Computed values

Within r2SCAN, Ta4GaInC2 (P-6m2) (on the lattice of Ta4GaAlC2) is found to have an electronic density of states near the Fermi level (within about 0.2 eV) of 0.359 states/eV per atom. Within PBEsol+SOC, SrScAg2 (P4/mmm) (remark: doubtful: the average over energy may be far from the value at the Fermi level itself, and can even change the other way) is found to have an electronic density of states near the Fermi level (within about 0.2 eV) of 0.830 states/eV per atom.